DFT results

[vdW-DF-cx] C14 HfMn2 (P63/mmc): spin moment of Hf = 0.07 μB, spin moment of Mn = 0.88 μB